Calculations on V_S^{0} (site 1 of 3) in ordered MoS1.5Te0.5 (space group P2/m, monoclinic) (supercell size: 24 atoms, reference: pure elements) with LDA (remark: doubtful: it includes the strain energy of another functional's geometry) yield a formation energy of 3.95 eV.

Calculations on Ir_Ru in B20 RuSi (site fraction 1/16) with PBEsol (remark: doubtful) yield a net spin moment of the cell of 0.471 μB and a largest spin moment on one atom of 0.056 μB.

Calculations on the (110) surface plane of Hf2FeCu (space group P4/mmm, tetragonal) (t_film = 8.8 Å) with HLE17 yield a density of states within about 0.2 eV of the Fermi level of 0.761 states/eV per atom, a spin polarisation near the Fermi level of 17.66 % and a largest spin moment on one atom of 1.856 μB.

Calculations on the (11-20) surface of Co3Cu5 (space group R-3m) (3.7 Å film) with PBEsol (remark: doubtful) yield a spin polarisation near the Fermi level of -67.14 %.